{"compound": "orthorhombic Si2V", "space_group": "Fddd", "expt.": "Si2V (P6222): formation enthalpy = -30 kcal/mol (298 K)", "method": "DFT (LDA)", "remark": "doubtful: it includes the strain energy of another functional's geometry", "formation energy [eV per atom]": -0.55}
{"compound": "tetragonal Co5Ni", "space_group": "P4/mmm", "method": "DFT-r2SCAN", "formation energy [eV per atom]": -0.02}